DFT results

Calculations on an F atom (bonded to N of the surface) of reacted F2 (split into F (on N) and F (on Hf)) on aminated m-HfO2(001) surface with bridging NH2 and bridging OH coverages of 3.8 and 3.8 nm⁻², respectively (surface coverage 0.95 nm⁻²) with r²SCAN+rVV10 (remark: the surface is metastable, as it has a lower form; other products may be lower) yield a bond length F-N (to the surface) of 1.43 Å and a height above the adsorbate-free surface's top heavy atom of 1.8 Å.